DFT results

Pd3Se (space group #63), (110) surface, film thickness 9.1 Å; HSE06; density of states within about 0.2 eV of the Fermi level: 0.329 states/eV per atom
Ni4LaSi2 (space group #140), (101) surface, film thickness 7.7 Å; LDA; density of states within about 0.2 eV of the Fermi level: 0.735 states/eV per atom
CoRu3Sc4 (space group #139); HSE06; density of states within about 0.2 eV of the Fermi level: 0.488 states/eV per atom
VW8 (space group I4/mmm), (100) surface, 9.4 Å film; HISS; density of states within about 0.2 eV of the Fermi level: 0.503 states/eV per atom
Cu5Ni2Pt (space group #139), (100) surface, film thickness 7.2 Å; HSE06; density of states within about 0.2 eV of the Fermi level: 0.326 states/eV per atom
Ti3C2N (space group Immm), (010) surface, 8.5 Å film; HSE06; density of states within about 0.2 eV of the Fermi level: 0.147 states/eV per atom
VTi2Si2Ge (space group #65), (100) surface, film thickness 10.6 Å; r2SCAN+SOC; density of states within about 0.2 eV of the Fermi level: 0.588 states/eV per atom
TaSnTiS6 (space group #8); BEEF-vdW; density of states within about 0.2 eV of the Fermi level: 0.310 states/eV per atom